Calculated properties

## Ti₆NbBi (Amm2)
vdW-DF3-opt2 results
E_f: -0.04 eV atom⁻¹

## Hf₂N₂O (P2₁/m)
DFT (LDA) results
remark: doubtful: it includes the strain energy of another functional's geometry
E_f: -2.54 eV atom⁻¹

## TiPtAu (P4/nmm)
TM results
remark: doubtful: it includes the strain energy of another functional's geometry
E_f: -0.69 eV atom⁻¹

## Ti₁₀SiGe (C2/m)
DFT-PBEsol results
E_f: -0.30 eV atom⁻¹